When near-interface oxygen vacancy in a-Al$_2$O$_3$/a-SiO$_2$ (3-coordinated site (all Al) in amorphous Al$_2$O$_3$, 2.1 Å away from interface 2) is calculated with TASK (remark: one site in one model; the same calculation in HSE06 missed its lab check), the E$_t$ − E$_v$ (0/-2), a-Al$_2$O$_3$ is 4.68 eV. When an As vacancy near the Al$_2$O$_3$/cation-terminated In$_{0.5}$Ga$_{0.5}$As(001) interface (Al$_2$O$_3$ on the lower cation-terminated (001) side of In$_{0.5}$Ga$_{0.5}$As, interface 2, site 7.9 Å into the In$_{0.5}$Ga$_{0.5}$As with a coordination shell of 2 Ga and 2 In) is calculated with HSE06 (remark: one site in one model; one charge is only metastable; this method missed its lab check), the E$_t$ − E$_v$ (+1/-1), a-Al$_2$O$_3$ is 2.59 eV, the trap level (+1/-1) below E$_C$ of a-Al$_2$O$_3$ is 2.85 eV, the defect transition level (0/-1) above E$_V$ of In$_{0.5}$Ga$_{0.5}$As is 0.65 eV, the thermodynamic transition level (0/-1), energy below the conduction band edge of In$_{0.5}$Ga$_{0.5}$As is -0.13 eV, the E$_t$ − E$_v$ (0/-1), a-Al$_2$O$_3$ is 2.53 eV and the trap level (0/-1) below E$_C$ of a-Al$_2$O$_3$ is 2.91 eV. When near-interface oxygen vacancy in a-Al$_2$O$_3$/a-InGa$_3$Zn$_2$O$_8$ (distance to interface 2 = 5.0 Å, in a-InGa$_3$Zn$_2$O$_8$, nearest neighbors 2 × Ga, 2 × Zn) is calculated with HSE06 (remark: one site in one model; one charge is only metastable; the glass itself may hold the carrier; not converged with the cell's size; a lower structure may be missing; this method missed its lab check), the E$_t$ − E$_v$ (+2/0), a-Al$_2$O$_3$ is 2.51 eV and the trap level (+2/0) below E$_C$ of a-Al$_2$O$_3$ is 2.93 eV. When near-interface oxygen vacancy in a-Al$_2$O$_3$/a-InGaZn$_4$O$_7$ (d = 1.0 Å from interface 1 into a-InGaZn$_4$O$_7$, first shell 1 Al / 2 Ga / 1 Zn) is calculated with HSE06 (remark: one site in one model; one charge is only metastable; the glass itself may hold the carrier; not converged with the cell's size; a lower structure may be missing; this method missed its lab check), the E$_t$ − E$_v$ (+2/0), a-Al$_2$O$_3$ is 2.37 eV and the trap level (+2/0) below E$_C$ of a-Al$_2$O$_3$ is 3.07 eV. We ran HSE06 on interstitial hydrogen near the interface between amorphous Al$_2$O$_3$ and the underlying amorphous In$_3$GaZn$_2$O$_8$ (d = 0.5 Å from interface 1 into a-In$_3$GaZn$_2$O$_8$, bonding: 1 O (q = +1), 1 Ga + 1 Zn (q = -1)) (remark: one site in one model; one charge is only metastable; this method missed its lab check) and found that its E$_t$ − E$_v$ (+1/-1), a-Al$_2$O$_3$ is 3.70 eV and its trap level (+1/-1) below E$_C$ of a-Al$_2$O$_3$ is 1.74 eV. We ran HSE06 on an O vacancy near the interface of amorphous Al2O3 on amorphous InGaZnO4 (3.2 Å into the amorphous Al2O3 from interface 1, at a site bonded to 4 Al) (remark: one site in one model; one charge is only metastable; the defect moves or rebonds away from this site; a lower structure may be missing; this method missed its lab check) and found that its E$_t$ − E$_v$ (+2/0), a-Al$_2$O$_3$ is 3.58 eV and its trap level (+2/0) below E$_C$ of a-Al$_2$O$_3$ is 1.86 eV. When nitrogen vacancy near the Al$_2$O$_3$/Al$_{0.25}$Ga$_{0.75}$N(0001) interface (1.5 Å inside Al$_{0.25}$Ga$_{0.75}$N from interface 1, where its Ga face (0001) meets Al$_2$O$_3$, site with bonds to 1 Al and 3 Ga) is calculated with HSE06 (remark: one site in one model; one charge is only metastable; this method missed its lab check), the E$_t$ − E$_v$ (-2/-3), a-Al$_2$O$_3$ is 4.52 eV and the trap level (-2/-3) below E$_C$ of a-Al$_2$O$_3$ is 0.92 eV.